DFT results

crystal  space group  case  theory  remark  result
Hf3TiTe8  -  As substituting for Te (next to 3 Hf) in a sheet, 1 in 24  r²SCAN  -  a 7.885 Å; thickness t measured between outermost atomic centres 3.510 Å; ⟨dNN⟩ (dopant site, 3-fold coordination) 2.601 Å; relative change in area per atom -0.739 %
barium indium arsenide (Ba3In2As4)  C2/m  -  r²SCAN  -  a 15.09 Å; cell parameter along the b axis 4.480 Å; unit-cell parameter c 10.27 Å
tantalum chromium aluminum carbide (TaCrAlC)  P63mc  -  r²SCAN  -  a 2.979 Å; unit-cell parameter c 13.20 Å; crystallographic density Dx 8.902 g/cm^3; mean nearest-neighbor separation 2.193 Å; closest atom–atom distance 1.972 Å
Ni-Al compound NiAl2  I4/mmm  -  r²SCAN  -  a 3.998 Å; unit-cell parameter c 11.18 Å
NiAs-type SnCu  P63/mmc  Mn substituting for Sn, 1 in 16  r²SCAN  -  a 4.118 Å; unit-cell parameter c 5.008 Å; ⟨dNN⟩ (dopant site, 6-fold coordination) 2.689 Å; volume change per atom -1.119 %
potassium calcium magnesium arsenide (K2CaMgAs2)  P-4m2  substitutional Se on the As site (Se_As), site fraction 1/8  r²SCAN  -  a 4.829 Å; unit-cell parameter c 7.846 Å; ⟨dNN⟩ (dopant site, 4-fold coordination) 2.973 Å; volume change per atom 2.205 %
CdCoC2O6  R-3  -  GGA-PBEsol  -  a 4.779 Å; unit-cell parameter c 15.44 Å
Cs2MnSnTe4  P-1  -  r²SCAN  -  a 6.815 Å; cell parameter along the b axis 8.445 Å; unit-cell parameter c 13.62 Å
potassium niobate (KNbO3)  Pm  substitutional As on the Nb site (As_Nb), site fraction 1/8  GGA-PBEsol  doubtful: the cells may differ in a second way, such as a distortion that only some of them made, so their differences needn't come from the stated change  a 4.056 Å; cell parameter along the b axis 3.934 Å; unit-cell parameter c 3.934 Å
CsCl-type RuV  -  substitutional Fe on the vanadium site (Fe_V), site fraction 1/16  r²SCAN  doubtful: the cells may be in different spin or electronic states, so their differences needn't come from the stated change  a 2.992 Å; volume change per atom 0.583 %
Ru-Ir-Cu-Al compound Ru2IrCuAl4  P4/mmm  -  r²SCAN  -  a 4.245 Å; unit-cell parameter c 5.879 Å
lanthanum palladium silicide (LaPdSi)  P63/mmc  substitutional Sn on the Si site (Sn_Si), site fraction 1/8  r²SCAN  -  a 4.280 Å; unit-cell parameter c 8.717 Å; ⟨dNN⟩ (dopant site, 3-fold coordination) 2.659 Å; volume change per atom 2.151 %
hafnium vanadium nitride (Hf3VN4)  R-3m  -  r²SCAN  -  a 3.165 Å; unit-cell parameter c 60.49 Å
As5Ga4In2P  P3m1  -  r²SCAN  -  a 4.074 Å; unit-cell parameter c 20.20 Å
manganese nickel gold nitride (Mn4NiAuN2)  P-6m2  substitutional Co on the Ni site (Co_Ni), site fraction 1/4  r²SCAN  -  a 2.856 Å; unit-cell parameter c 12.87 Å; ⟨dNN⟩ (dopant site, 12-fold coordination) 2.687 Å; volume change per atom -0.025 %
Fe-Al compound FeAl6  Cmcm  substitutional Ni on the Fe site (Ni_Fe), site fraction 1/4  r²SCAN  -  a 7.375 Å; cell parameter along the b axis 6.435 Å; unit-cell parameter c 8.682 Å; ⟨dNN⟩ (dopant site, 10-fold coordination) 2.546 Å; volume change per atom 0.325 %
La-Pt-Cu compound La4Pt3Cu  Pmm2  substitutional Al on the Pt site (Al_Pt) (site 3 of 3), site fraction 1/12  r²SCAN  -  a 3.995 Å; cell parameter along the b axis 4.553 Å; unit-cell parameter c 11.27 Å; ⟨dNN⟩ (dopant site, 9-fold coordination) 3.108 Å; volume change per atom 1.116 %
AsIn4NP2  P1  substitutional Pb on the In site (Pb_In) (site 3 of 4), site fraction 1/16  r²SCAN  -  a 4.093 Å; cell parameter along the b axis 7.029 Å; unit-cell parameter c 7.031 Å; ⟨dNN⟩ (dopant site, 4-fold coordination) 2.665 Å; volume change per atom 1.419 %
Ba-Ir-Pt-Au compound Ba6IrPtAu2  R3  -  r²SCAN  -  a 7.974 Å; unit-cell parameter c 22.15 Å
Cs3PtH5  P4/mbm  K substituting for Cs (14-fold site), 1 in 12  HSE  -  a 8.228 Å; unit-cell parameter c 6.198 Å; ⟨dNN⟩ (dopant site, 2-fold coordination) 2.784 Å; volume change per atom -1.080 %
yttrium aluminum oxide (Y3AlO6)  Cmc21  substitutional Cd on the Al site (Cd_Al), site fraction 1/4  HSE  -  a 8.875 Å; cell parameter along the b axis 11.05 Å; unit-cell parameter c 5.410 Å; ⟨dNN⟩ (dopant site, 4-fold coordination) 2.139 Å; volume change per atom 2.151 %
Ti2PtPd  Cmmm  Au substituting for Pd, 1 in 8  r²SCAN  -  a 5.631 Å; cell parameter along the b axis 7.736 Å; unit-cell parameter c 2.817 Å; ⟨dNN⟩ (dopant site, 12-fold coordination) 2.809 Å; volume change per atom 0.445 %
SbSe2  C2/m  -  HSE06+D3  -  a 16.20 Å; cell parameter along the b axis 4.048 Å; unit-cell parameter c 12.34 Å; crystallographic density Dx 5.625 g/cm^3; mean nearest-neighbor separation 2.504 Å; ∠(a, c) of the conventional cell 125.3 °
Ca-Au-Zn compound CaAu6Zn6  P6/mmm  -  r²SCAN  -  a 5.291 Å; unit-cell parameter c 8.955 Å
Co-Ag-Cu compound CoAg3Cu2  C2/m  -  r²SCAN  -  a 9.050 Å; cell parameter along the b axis 2.801 Å; unit-cell parameter c 7.493 Å; crystallographic density Dx 9.688 g/cm^3; mean nearest-neighbor separation 2.598 Å; ∠(a, c) of the conventional cell 113.1 °
yttrium indium aluminum nitride (YInAl4N6)  Cm  substitutional Sc on the Al site (Sc_Al) (site 1 of 2), site fraction 1/12  r²SCAN  -  a 5.741 Å; cell parameter along the b axis 10.02 Å; unit-cell parameter c 5.168 Å; ⟨dNN⟩ (dopant site, 4-fold coordination) 2.043 Å; volume change per atom 2.013 %
barium lanthanum tantalum oxide (Ba2LaTaO6)  R-3  substitutional Ce on the Ba site (Ce_Ba), 25% Ce-doped  GGA-PBEsol  -  a 6.125 Å; unit-cell parameter c 14.38 Å; ⟨dNN⟩ (dopant site, 3-fold coordination) 2.395 Å; volume change per atom -1.759 %
Mo-Cu-Al compound Mo2CuAl9  P312  -  r²SCAN  -  a 4.863 Å; unit-cell parameter c 8.714 Å
Ti-Ru-Al compound Ti2Ru3Al  P4/mmm  -  r²SCAN  -  a 3.049 Å; unit-cell parameter c 9.083 Å; crystallographic density Dx 8.379 g/cm^3; mean nearest-neighbor separation 2.625 Å; closest atom–atom distance 2.616 Å
CeMo2CSi2  P4/mmm  Ga substituting for Si, 1 in 8  r²SCAN  -  a 4.214 Å; unit-cell parameter c 5.361 Å; ⟨dNN⟩ (dopant site, 5-fold coordination) 2.595 Å; volume change per atom 0.622 %
potassium tetrachloroaurate (KAuCl4)  P21/c  substitutional Ge on the Au site (Ge_Au) (site 1 of 2), site fraction 1/4  GGA-PBEsol  -  a 8.515 Å; cell parameter along the b axis 6.492 Å; unit-cell parameter c 12.18 Å; ⟨dNN⟩ (dopant site, 4-fold coordination) 2.269 Å; volume change per atom -0.389 %
PtPdTe3Se  -  sheet  r2SCAN+rVV10  -  a 3.948 Å; thickness t measured between outermost atomic centres 8.051 Å